Computed values

CuHfNS in R-3m by PBEsol → average electron effective mass 0.79 m_0
GaBN2 in P-6m2, at 4 GPa by rev-vdW-DF2 → average electron effective mass 0.40 m_0
BaSrYVO6 in I-4, on the lattice of BaSrYTaO6 by r²SCAN (remark: doubtful: two programs disagree under PBEsol) → average electron effective mass 1.19 m_0
Li2CdSTe in P3m1, +4.5% biaxial strain in the (0001) plane, other dimensions held by r2SCAN+SOC → average electron effective mass 0.17 m_0
ZnSiP2 in Aem2, on the lattice of ZnGeP2 by PBEsol (remark: doubtful: the gap is so narrow that the bands may be inverted) → average electron effective mass 0.29 m_0; vs experiment: unstrained ZnSiP2 (I-42d): electron mass 0.11 m_e (300 K, Hall effect)
As2O3 (arsenious oxide) in R3m, -2% uniaxial strain along [1-100] by HSE06+D3 (remark: doubtful) → average electron effective mass 0.41 m_0
C6H8B2O4 in P-1, -1.2% biaxial strain in the (010) plane by r2SCAN+D3(BJ) → average electron effective mass 1.36 m_0
C7H7ClO4 in P-1, at 2 GPa by PBEsol+D3(BJ) (remark: doubtful) → average electron effective mass 6.13 m_0
RbAu2PSe4 in I222, +2.25% biaxial strain in the (001) plane, other dimensions held by MVS → average electron effective mass 0.93 m_0
Sb2S3 in R-3c by LDA → average electron effective mass 0.33 m_0
NaSrHgBi in F-43m, -1.5% biaxial strain in the (001) plane by HSE06 → average electron effective mass 0.18 m_0
Al3VO7 in R3m, on the lattice of Ga3VO7 by PBEsol (remark: doubtful) → average electron effective mass 5.11 m_0